Crystal	Space group	Case	Theory	Remark	Result
As5Ga3In2	No. 5	(100) facet, 4.6 Å thick film	PBEsol	-	average nearest-neighbor distance 2.581 Å; vertical distance between the film's topmost and bottommost nuclei 3.554 Å; minimum interatomic distance 2.497 Å
TiRhCl6	C2	sheet, 2 layers	PBE+D3(BJ)	-	average nearest-neighbor distance 2.338 Å; vertical height h between the lowest and highest atoms 8.909 Å; average spacing between adjacent layers 5.878 Å
3R-molybdenum disulfide	-	two-dimensional (2D) nanosheet, 2-layer-thick film	PBE+D3(BJ)	-	average nearest-neighbor distance 2.400 Å; vertical height h between the lowest and highest atoms 9.152 Å; average spacing between adjacent layers 6.020 Å
O6Sr2TiZr	No. 87	(100) facet, 11.2 Å thick film	PBEsol	-	average nearest-neighbor distance 2.041 Å; vertical distance between the film's topmost and bottommost nuclei 10.39 Å; minimum interatomic distance 1.761 Å
CNNbTa	No. 8	(010) facet, 7.5 Å thick film	PBE	-	average nearest-neighbor distance 2.138 Å; vertical distance between the film's topmost and bottommost nuclei 5.825 Å; minimum interatomic distance 1.999 Å
AsMnW	No. 129	(100) facet, 9.4 Å thick film	PBE	doubtful	average nearest-neighbor distance 2.459 Å; vertical distance between the film's topmost and bottommost nuclei 7.907 Å; minimum interatomic distance 2.384 Å
Co4HfZrSi4	C2/m	(010) surface, 5.6 Å film	PBE	-	average nearest-neighbor distance 2.335 Å; vertical distance between the film's topmost and bottommost nuclei 4.050 Å; minimum interatomic distance 2.182 Å
InSe2Ta	No. 187	(11-20) facet, 5.1 Å thick film	PBEsol	-	average nearest-neighbor distance 2.644 Å; vertical distance between the film's topmost and bottommost nuclei 3.816 Å; minimum interatomic distance 2.495 Å
InI (indium(I) iodide)	No. 63	(100) facet, 4.7 Å thick film	r2SCAN	-	average nearest-neighbor distance 3.210 Å; vertical distance between the film's topmost and bottommost nuclei 2.744 Å; minimum interatomic distance 3.210 Å
B1 strontium oxide	-	(001) facet, 10.3 Å thick film	PBEsol	-	average nearest-neighbor distance 2.484 Å; vertical distance between the film's topmost and bottommost nuclei 7.640 Å; minimum interatomic distance 2.471 Å
AlGa2P3	No. 119	(100) facet, 3.9 Å thick film	PBEsol	-	average nearest-neighbor distance 2.285 Å; vertical distance between the film's topmost and bottommost nuclei 3.410 Å; minimum interatomic distance 2.277 Å
chalcopyrite silver indium sulfide	-	(110) facet, 8.2 Å thick film	PBEsol	-	average nearest-neighbor distance 2.431 Å; vertical distance between the film's topmost and bottommost nuclei 7.025 Å; minimum interatomic distance 2.367 Å
AuCuSn2	No. 149	(11-20) facet, 11.0 Å thick film	r2SCAN	-	average nearest-neighbor distance 2.642 Å; vertical distance between the film's topmost and bottommost nuclei 9.481 Å; minimum interatomic distance 2.575 Å
LiAuSn	P63/mmc	(10-10) surface, 16.4 Å film	PBE	-	average nearest-neighbor distance 2.814 Å; vertical distance between the film's topmost and bottommost nuclei 15.15 Å; minimum interatomic distance 2.674 Å
TaMoS4	Pm	sheet, 2 layers	PBE+D3(BJ)	-	average nearest-neighbor distance 2.422 Å; vertical height h between the lowest and highest atoms 9.053 Å; average spacing between adjacent layers 5.913 Å
CN3Zr4	No. 12	(010) facet, 6.5 Å thick film	PBEsol	-	average nearest-neighbor distance 2.153 Å; vertical distance between the film's topmost and bottommost nuclei 4.907 Å; minimum interatomic distance 2.103 Å
HfZrSi2	Pmn21	(100) surface, 3.8 Å film	PBEsol	-	average nearest-neighbor distance 2.558 Å; vertical distance between the film's topmost and bottommost nuclei 2.122 Å; minimum interatomic distance 2.417 Å
TaN (tantalum nitride)	-	(11-20) slab, t ≈ 10 Å, outermost Ta atoms replaced with Mo	PBE	-	average nearest-neighbor distance 2.163 Å; vertical height h between the lowest and highest atoms 8.533 Å; substituent–host nearest-neighbor distance in the film 2.046 Å
thortveitite-type indium disilicate	-	(110) facet, 10.4 Å thick film	PBEsol	-	average nearest-neighbor distance 1.727 Å; vertical distance between the film's topmost and bottommost nuclei 9.533 Å; minimum interatomic distance 1.624 Å
WP	P-6m2	(11-20) surface, 9.6 Å film	PBEsol	-	average nearest-neighbor distance 2.422 Å; vertical distance between the film's topmost and bottommost nuclei 8.473 Å; minimum interatomic distance 2.366 Å
As4OsRu	No. 10	(110) facet, 5.3 Å thick film	PBE	-	average nearest-neighbor distance 2.429 Å; vertical distance between the film's topmost and bottommost nuclei 2.987 Å; minimum interatomic distance 2.416 Å
BiCuOSe	No. 129	(100) facet, 3.9 Å thick film	LDA	-	average nearest-neighbor distance 2.196 Å; vertical distance between the film's topmost and bottommost nuclei 2.071 Å; minimum interatomic distance 2.081 Å
beta-tin	-	(110) facet, 8.2 Å thick film	PBEsol	-	average nearest-neighbor distance 2.967 Å; vertical distance between the film's topmost and bottommost nuclei 6.179 Å; minimum interatomic distance 2.967 Å
C49 hafnium disilicide	No. 63	(100) facet, 3.7 Å thick film	PBEsol	-	average nearest-neighbor distance 2.465 Å; vertical distance between the film's topmost and bottommost nuclei 3.163 Å; minimum interatomic distance 2.367 Å
HfNi2Sn2Zr	No. 160	(11-20) facet, 4.3 Å thick film	PBE	-	average nearest-neighbor distance 2.495 Å; vertical distance between the film's topmost and bottommost nuclei 2.576 Å; minimum interatomic distance 2.386 Å
Cu2Ni	No. 225	(110) facet, 5.6 Å thick film	r2SCAN	-	average nearest-neighbor distance 2.308 Å; vertical distance between the film's topmost and bottommost nuclei 3.998 Å; minimum interatomic distance 2.284 Å
LaCuOSe (lanthanum copper oxyselenide)	No. 129	(100) facet, 8.1 Å thick film	PBE	-	average nearest-neighbor distance 2.348 Å; vertical distance between the film's topmost and bottommost nuclei 6.274 Å; minimum interatomic distance 2.262 Å
L12 AuPd3	-	(111) facet, 6.8 Å thick film	PBEsol	-	average nearest-neighbor distance 2.762 Å; vertical distance between the film's topmost and bottommost nuclei 4.677 Å; minimum interatomic distance 2.759 Å
PtTe	R-3m	(11-20) surface, 6.0 Å film	PBEsol	-	average nearest-neighbor distance 2.577 Å; vertical distance between the film's topmost and bottommost nuclei 4.670 Å; minimum interatomic distance 2.554 Å
C2NbTa	No. 123	(110) facet, 6.7 Å thick film	PBEsol	-	average nearest-neighbor distance 2.149 Å; vertical distance between the film's topmost and bottommost nuclei 4.617 Å; minimum interatomic distance 2.069 Å
HfWO4	Pmmm	(010) surface, 17.1 Å film	PBEsol	-	average nearest-neighbor distance 1.991 Å; vertical distance between the film's topmost and bottommost nuclei 16.13 Å; minimum interatomic distance 1.894 Å
GeSiCSn	R3m	(11-20) surface, 5.7 Å film	PBE	-	average nearest-neighbor distance 2.067 Å; vertical distance between the film's topmost and bottommost nuclei 4.765 Å; minimum interatomic distance 1.782 Å